Calculated properties

Calculations on H₄MgCdO₄ (No. 1) with PBEsol yield a bulk modulus of 74 GPa.